Computed values

Compound	Space group	Theory	Result
ε-TiH₂	I4/mmm	r2SCAN	density of states within about 0.2 eV of the Fermi energy 0.364 states/eV per atom; Fermi velocity averaged over the Fermi surface 2.605 10⁵ m/s; Voigt–Reuss–Hill shear modulus 18.42 GPa; Hill Young's modulus E_H 53.09 GPa; elastic constant C11 221.3 GPa; elastic constant C12 117.0 GPa
Sn₃As₄	P6₃/m	r2SCAN	density of states within about 0.4 eV of the Fermi energy 0.237 states/eV per atom